Simulation summary

We ran GFN1-xTB (tight binding) on GeSi3C3Sn [No. 25] (-1.5% uniaxial strain along [100]) and found that its density of electronic states g(E) within roughly 0.2 eV on either side of the Fermi level is 0.184 states/eV per atom, its strain-induced change in total energy is 1.852 meV per atom and its uniaxial stress (+ tensile, − compressive) is -3.164 GPa. When Mg2InVO6 [No. 9] is calculated with GGA-PBEsol, the calculated smallest valence-to-conduction band gap at the same k-point is 2.163 eV. When Li7Sn2 [No. 65] (+0.5% uniaxial strain along [010]) is calculated with LDA+SOC, the density of electronic states g(E) within roughly 0.4 eV on either side of the Fermi level is 0.166 states/eV per atom. When AlTaO4 [P-4m2] (at 12 GPa) is calculated with GGA-PBE (remark: doubtful), the hole conductivity effective mass (directional harmonic mean) is 1.071 m_0. We ran GGA-PBEsol on SnCdSeTe [No. 123] (on the lattice of SnGeSeTe) and found that its density of electronic states g(E) within roughly 0.2 eV on either side of the Fermi level is 0.198 states/eV per atom and its ⟨vF⟩ is 7.254 10⁵ m/s. When B1 YSb is calculated with GGA-PBE, the Voigt-Reuss-Hill Poisson ratio ν_VRH is 0.261, the aggregate compressional wave velocity VP is 4.305 km/s, the S-wave velocity of the polycrystalline material is 2.449 km/s and the Debye characteristic temperature from elastic data is 261.4 K. We ran HSE06@PBE on a nanosheet of ordered Mo0.5W0.5Te2 (+1.5% biaxial strain in its plane) and found that its IP is 4.9 eV. When GeHf2N4 [No. 6] is calculated with GGA-PBE, the density is 7.626 g cm⁻³, the mean NN distance is 1.959 angstrom, the a-axis lattice constant is 8.157 angstrom, the lattice parameter b is 3.386 angstrom, the unit-cell parameter c is 8.613 angstrom and the conventional unit-cell parameter β is 117.2 deg. When ordered PtGe0.5Si0.5 [No. 31] is calculated with GGA-PBE, the density of electronic states g(E) within roughly 0.2 eV on either side of the Fermi level is 0.243 states/eV per atom. When TiCoPtAl [No. 47] is calculated with revPBE (remark: without LO-TO splitting), the top zone-centre optical mode is 327 cm-1. When Ga3AlP3As [No. 8] (+3% biaxial strain in the (001) plane, other dimensions held) is calculated with GFN1-xTB (tight binding), the strain-induced change in total energy is 18.27 meV per atom and the average in-plane stress (tensile positive) is 4.061 GPa. We ran GGA-PBEsol on Nb3WC2 [No. 8] and found that its calculated bandgap energy is 0.0 eV. Experiment gives ZrSiO4 (zircon, I41/amd) a formation enthalpy of -2033.4 kJ/mol. We ran GGA-PBEsol on ZrSiO4 [No. 216] (remark: doubtful: it includes the strain energy of another functional's geometry) and found that its formation energy from the elements is -3.0 eV atom⁻¹. When ordered AlP0.6As0.4 [No. 160] is calculated with GFN1-xTB (tight binding), the cell volume per atom is 21 Å³/atom. When MoCoZn2 [No. 123] (+4.5% shear strain between [001] and [110]) is calculated with RPBE, the magnetic moment is 0.4 μB/atom. When RbCuTe [P4/nmm] (+1% biaxial strain in the (001) plane) is calculated with GGA-PBE, the lowest zone-center optical phonon frequency (negative if imaginary) is -28.68 cm-1.